Computed values

## Zr3RhGa5 (space group P31m), neutral Ga vacancy (9-fold site), 27-atom cell
r²SCAN results
mean outward relaxation of the nearest neighbours around the defect: -0.093 Å
maximum atomic displacement in the host lattice: 0.146 Å

## Bi1 K3 Nb2 O9 (space group P-3m1, No. 164), neutral potassium-site vacancy (site 2 of 2), supercell size: 30 atoms
r²SCAN results
mean outward relaxation of the nearest neighbours around the defect: 0.015 Å
maximum atomic displacement in the host lattice: 0.123 Å

## anti-Th3P4-type Yb4As3, neutral ytterbium-site vacancy, supercell size: 28 atoms
r²SCAN results
mean outward relaxation of the nearest neighbours around the defect: -0.043 Å
maximum atomic displacement in the host lattice: 0.400 Å

## TaPt9Ga2 (space group P4/mmm), neutral Ga vacancy, 24-atom cell
r²SCAN results
mean outward relaxation of the nearest neighbours around the defect: -0.027 Å
maximum atomic displacement in the host lattice: 0.091 Å